First-principles data

[r2SCAN on PBEsol geometries] amorphous-phase NiSi2, generated by melt quenching (remark: a learned potential made the glass): density of states at the Fermi level = 0.31 states/(eV atom), energy above the Fm-3m crystal = 0.273 eV/atom
[rev-vdW-DF2] Ta(C2H5)I4/Al3Ta(110) (Al-terminated): C-C bond length of the adsorbed species = 1.54 Å, longest intra-adsorbate Ta-I bond length = 3.22 Å
[PBEsol on HSE06 geometries] GaInO4Zn (space group P2/m, monoclinic), V(In), Ga and Zn ordered in rows, charge 0, spin 1/2, on the In site with 6 O at a mean 2.19 Å, about C1 symmetry, nucleus: In with 6 O at 2.08 to 2.39 Å, 3.13 Å from the atom with the most spin (remark: the state is in doubt): ¹¹⁵In nuclear quadrupole coupling constant = 191 MHz, atomic spin population (Voronoi partitioning) = -0.001 electrons
[HSE06 (relaxed in HSE06)] interstitial H in amorphous In-Zn-O with an In/Zn atomic ratio of 1/5, electron chemical potential at the CBM, ½H2 as the reservoir (remark: a learned potential made the glass; the activation energy is too high, to judge by measurements): standard deviation over samples of the lowest formation energy plus long-range migration barrier, charge +1 = 0.09 eV
[HSE06] bixbyite In2O3 (space group Ia-3, cubic), V(In)-V(O) pair, charge 0, spin 1/2, on the In site with 6 O at a mean 2.19 Å, about C1 symmetry, nucleus: O with 3 In at 2.11 to 2.13 Å, 2.99 Å from the atom with the most spin (remark: this charge is never the stable one): Fermi contact hyperfine coupling a_iso of ¹⁷O = -5.01 MHz, electron–nuclear dipolar coupling constant T for ¹⁷O (A∥ = A_iso + 2T) = -4.69 MHz, e²qQ/h for ¹⁷O = 3.41 MHz, η_EFG = 0.13, atomic spin population (Voronoi partitioning) = 0.024 electrons, spin-up minus spin-down s occupation in the atom's PAW sphere = 0.001 electrons
[scalar-relativistic ωB97M-V] isolated H⁰–Pd⁰ atom pair, lowest electronic state found, relative to the separated-atom limit (remark: not checked against measurements): pair interaction energy at an interatomic distance of 0.05 Å = 8671.2 eV, pair interaction energy at an interatomic distance of 0.07 Å = 5417.9 eV, pair interaction energy at an interatomic distance of 0.1 Å = 3156.1 eV, pair interaction energy at an interatomic distance of 0.125 Å = 2180.8 eV, pair interaction energy at an interatomic distance of 0.15 Å = 1581.4 eV, pair interaction energy at an interatomic distance of 0.2 Å = 928.2 eV
[ωB97X-D3(BJ)] gaseous Nb(NEt2)3⁺, doublet, rearranged, cation of: tris(diethylamido)niobium: q_Hirshfeld(Nb) = 0.74 e, unpaired spin population on niobium from Hirshfeld analysis = 0.87
[HSE06] wurtzite Al0.67Sc0.33N doped with 2.08% Lu on the cation sites, stress-free, Al31Sc16LuN48 SQS supercell, one configuration: longitudinal wave velocity along the c axis at constant electric displacement = 8.52 km/s
[HSE06] rutile O2Ti (space group P4_2/mnm, tetragonal), Al(Ti), charge +1, spin 1, about Cs symmetry, nucleus: O with 2 Ti at 1.90 to 2.01 Å and 1 Al at 1.91 Å, 2.68 Å from the atom with the most spin (remark: the sign means little, as η is near 1): e²qQ/h for ¹⁷O = -1.96 MHz, η_EFG = 0.97
[LAK + Landauer transport] interstitial O at the Σ75 (3 -4 0)/(2 -11 10) 52.2° asymmetric grain boundary in CsCl-type NiAl, ML-potential energy ranking 45 of 141 (1 = lowest energy), solute loading 0.81 atoms per nm² (remark: the same calculation in r2SCAN missed its lab check on pure metals' clean boundaries; may not be converged): change in specific resistance relative to the clean grain boundary = 0.066 fΩ m², RA product = 0.844 fΩ m², R̄ (incident from (3 -4 0) grain) = 46.2 %, R̄ (incident from (2 -11 10) grain) = 46.8 %, areal Landauer conductance = 0.5510 ×10¹⁵ S/m²
[RPBE//r2SCAN+rVV10] mono-H-terminated Si(100)-(2×1) (one H bonded to each dimer atom), etch step F2(g) → 2 F (together on a further Si), with the surface's Si-Si and Si-H parted (the first reaction of F2 near the Si-Si dimer bond of (*Si)2(*SiH)SiF), 1.18 nm² supercell (remark: r2SCAN+rVV10 missed its lab check on barriers; another bond may react more easily; other bonds change too; the saddle may be that of another motion): activation energy of the reverse reaction = 6.66 eV
[r2SCAN+rVV10] Ti(NMe2)4 adsorbed on bare W(110), molecularly adsorbed at 0.88 per nm² (remark: this method missed its lab check; at best metastable, as a reacted form is lower in r2SCAN+rVV10): adsorbate binding energy E_b (more negative = stronger binding) = -3.84 eV
[r2SCAN] interstitial C at the coincidence interface of C54 TiSi2(001) with Ru(0001), most stable interstitial site, one solute atom per 0.79 nm², matched at 1:3 surface cells, rotated by 29.9°, Ru strained by 2% and 1.4%, with a the shortest axis and c the longest (remark: not checked against measurements; an idealized interface, with no sites tried inside the Ru): segregation energy referenced to an interstitial site in bulk TiSi2 (negative values favor segregation) = -0.72 eV
[r2SCAN with HSE06 band edges] B-O5Ta2, Fe(i) (remark: a lower state may be missing; less sure for a partly filled d or f shell; an unsure finite-size correction; the host's gap is unsure): (3+/5+) charge transition level above the VBM = 1.02 eV, (3+/5+) charge transition level below the CBM = 3.72 eV
[PBEsol on r2SCAN geometries] CoSi2 (space group Fm-3m, cubic), Mg(Co) (remark: not checked against measurements): E_sol(Mg), μ_Mg = E_bulk(Mg), μ_Co = E_bulk(Co) = 3.86 eV
[transition-state theory on rev-vdW-DF2//r2SCAN+rVV10] amorphous HfO2 with 6.7 OH per nm², reaction [C6H6N]* + HfCp(NMe2)3 → NMe2* + [C6H6N]Hf(C5H5)(NMe2)2 (HfCp(NMe2)3 = (cyclopentadienyl)tris(dimethylamido)hafnium) at a full inhibitor layer of aniline (bound by aniline + OH* → C6H6N* + H2O; 4.2 per nm²), 1.19 nm² cell, gas at 10 Pa (remark: not checked against measurements; from a constrained structure, not a true saddle; one patch of a glass that a learned potential made; the final products' energy is unknown; with estimated vibrations): log10 of the net turnover frequency in s⁻¹ at 150 °C, neglecting competing reactions = -43.2, log10 of the net turnover frequency in s⁻¹ at 250 °C, neglecting competing reactions = -36.3, log10 of the net turnover frequency in s⁻¹ at 350 °C, neglecting competing reactions = -31.6
[transition-state theory on optB88-vdW//r2SCAN+rVV10] clean Co(0001) surface, tetrakis(dimethylamido)hafnium adsorbed on a full inhibitor layer of ethanol (bound by EtOH → C2H5O* + ½ H2; 5.4 per nm²), surface cell area 1.47 nm² (remark: not checked against measurements; with estimated vibrations): lg(k_des/s⁻¹), molecular desorption, T = 150 °C = 10.2, lg(k_des/s⁻¹), molecular desorption, T = 250 °C = 11.9, lg(k_des/s⁻¹), molecular desorption, T = 350 °C = 13.1
[transition-state theory on optB88-vdW//r2SCAN+rVV10 (no better than guessing on published processes)] bare Cu(111) versus β-Si3N4(0001) with 6.0 Si-H and 6.0 NH per nm², initial uptake of HfCl4 with no inhibitor, precursor pressure of 10 Pa (remark: r2SCAN+rVV10 missed its lab check on sticking probabilities; first steps on ideal surfaces, not a film's selectivity; the limits are for a further step that takes 1 s or no time; this approach missed its lab check on selectivity; uptake on H-terminated Si3N4 may be too low): lower limit of log10 of the uptake rate on Cu(111) over that on H-terminated Si3N4 (150 °C) = 9.0, lower limit of log10 of the uptake rate on Cu(111) over that on H-terminated Si3N4 (250 °C) = 5.2, lower limit of log10 of the uptake rate on Cu(111) over that on H-terminated Si3N4 (350 °C) = 2.6, upper limit of log10 of the uptake rate on Cu(111) over that on H-terminated Si3N4 (150 °C) = 23.6, upper limit of log10 of the uptake rate on Cu(111) over that on H-terminated Si3N4 (250 °C) = 20.1, upper limit of log10 of the uptake rate on Cu(111) over that on H-terminated Si3N4 (350 °C) = 17.6
[HSE06 (partly with r2SCAN force constants) + T-matrix and Boltzmann transport] rutile GeO2 (space group P4_2/mnm, tetragonal), Si(Ge), charge state 0, defect concentration 1×10²⁰ cm⁻³, orientational average (remark: the same calculation in r2SCAN missed its lab check): suppression of the phonon thermal conductivity at room temperature = 7.1 %, defect contribution to the thermal resistivity at room temperature = 1.5 m K/kW
[r2SCAN-D4//ωB97X-D3(BJ)] gas-phase ion-pair formation e⁻ + Zn(OMe) → Zn⁺ + OCH3⁻ + e⁻ (remark: not checked against measurements): thermochemical threshold at 0 K = 9.26 eV
[ωB97M-V//ωB97X-D3(BJ)] reaction TiCl3(OSiH3)(g) → TiCl2(OSiH3)(g) + Cl(g) (remark: not checked against measurements): energy required to break the bond at T = 0 K = 3.76 eV
[r2SCAN-D4//ωB97X-D3(BJ)] electron-impact cracking of Hf(NCO)2 gas to Hf(NCO)⁺ + NCO + 2e⁻ (remark: not checked against measurements): thermochemical threshold at 0 K = 11.99 eV
[scalar-relativistic Hartree-Fock] isolated Sr⁰–Cd⁰ atom pair, lowest electronic state found, classical scattering, repulsive part of the potential, vs. center-of-mass energy (remark: not checked against measurements): momentum-transfer cross section at 100 eV = 5.13 Å², momentum-transfer cross section at 300 eV = 3.17 Å², momentum-transfer cross section at 1000 eV = 1.79 Å², momentum-transfer cross section at 3000 eV = 0.942 Å²
[rev-vdW-DF2 with spin-orbit coupling] a 3-layer stack of BN in Ab Ca Ab stacking, sites lettered from the bottom, anions in capitals, doped by two symmetric gates, carriers at 300 K, atoms held fixed (remark: not checked against measurements): p_1/p_tot (layers numbered from the bottom) at hole doping p_tot = 0.3×10¹³ cm⁻² = 0.14, p_2/p_tot (layers numbered from the bottom) at hole doping p_tot = 0.3×10¹³ cm⁻² = 0.72, p_3/p_tot (layers numbered from the bottom) at hole doping p_tot = 0.3×10¹³ cm⁻² = 0.14
[r2SCAN (VASP)] CSi (space group P6_3mc, hexagonal), As_C at a single Shockley stacking fault (1SSF) of type (3,1) on (0001), polytype: 4H, Zhdanov order: toward the Si face, charge: +1, reference: same defect at the bulk cubic site on the polar fault's lower-energy side (remark: not checked against measurements; uncertain by about 0.005 eV from the potential step across the fault): relative energy of the site with local cubic stacking 0.9 Å from the fault midplane on the cation-face side = 0.108 eV, site energy E_site in cubic (ABC) stacking at a distance of 1.6 Å from the central plane of the fault in the anion-face direction = 0.008 eV, segregation energy in a hexagonally stacked layer 3.5 Å from the fault centre towards the cation face = 0.073 eV, relative defect energy ΔE at a hexagonal (h) site 4.1 Å from the fault mid-plane towards the anion-polar face = 0.007 eV, relative defect energy ΔE at a hexagonal (h) site 14.2 Å from the fault mid-plane towards the anion-polar face = 0.003 eV
[optB88-vdW//rev-vdW-DF2] CH2CCHCCH adsorbed on Si-terminated PtSi(011) (axes b < a < c) (remark: the same calculation in rev-vdW-DF2 missed its lab check): adsorption energy ΔE_ads (exothermic negative) = -3.33 eV, reaction energy of formation from gaseous CH4 and gaseous H2 = 5.91 eV
[harmonic transition-state theory on RPBE//rev-vdW-DF2] surface reaction HN(CH3)2_ads → CH3NHCH2_ads + H_ads on single-crystal Mo(110): log10 k_f(200 °C) in s⁻¹ = 5.7, log10 k_f(300 °C) in s⁻¹ = 6.9, log10 k_f(400 °C) in s⁻¹ = 7.7, common logarithm of the rate constant of the back reaction in s⁻¹ per site, at 300 °C and unit coverages = 2.6, log10 of the reaction probability per incident gas molecule at 300 °C = -6.4
[ωB97X-D3(BJ)] gaseous NiOI⁺, singlet, rearranged, cation of: iodooxonickel (remark: lacks the spin-orbit correction): vibrational zero-point energy = 0.079 eV
[harmonic transition-state theory on r2SCAN+rVV10//rev-vdW-DF2] cyclo[C(CH2CH3)CH(O)CHCHCHCH]* + * → cyclo[C(CH2CH2)CH(O)CHCHCHCH]* + H* over Ru(10-11) (remark: the same calculation in rev-vdW-DF2 missed its lab check on barriers): log10 k_f(200 °C) in s⁻¹ = 7.2, log10 k_f(300 °C) in s⁻¹ = 8.0, log10 k_f(400 °C) in s⁻¹ = 8.6, common logarithm of the rate constant of the back reaction in s⁻¹ per site, at 300 °C and unit coverages = 3.5
[transition-state theory on optB88-vdW//r2SCAN+rVV10] model SiOCH: methylated a-SiO2, 2.8 Si-CH3 nm⁻², 1.4 OH nm⁻², reaction C8H18O3P* + H2 → OctPO3H2 + H* at a full inhibitor layer of octylphosphonic acid (bound by OctPO3H2 + OH* → PC8H18O3* + H2O; 0.7 per nm²), 10 Pa gas pressure, 1.45 nm² cell (remark: r2SCAN+rVV10 missed its lab check on layers' densities and losses; crowded by its periodic images; one patch of a glass that a learned potential made; the slab may have a lower form): Arrhenius activation energy of the reaction from the adsorbed state at 250 °C = 1.65 eV, log10 k_fwd (k_fwd in s⁻¹, adsorbed reactant) at 250 °C = -5.2, log10 of the reverse rate constant in s⁻¹ at 250 °C = 8.0, log10 of the reaction probability at 250 °C = -16.9
[r2SCAN+rVV10] GaF3 (amorphous), reaction Ga(CH3)* + F* + CH4(g) → Ga(CH3)2* + HF(g) at a top Ga atom (originally bonded to 5 F), 1.39 nm² supercell (remark: not checked against measurements; a state may be metastable; one site of one small amorphous model): ΔE of ligand uptake = 1.93 eV
[rev-vdW-DF2] 4L WSe2 (AbA BaB AcA CaC), site order: bottom to top, uppercase = anion (remark: not checked against measurements): in-plane lattice parameter a constrained to the monolayer value = 3.299 Å, interlayer binding energy per interface = 22.87 meV Å⁻², electrostatic potential jump from the vacuum below to the vacuum above = -53.4 mV, 2D electric polarization along the upward surface normal = -0.473 pC/m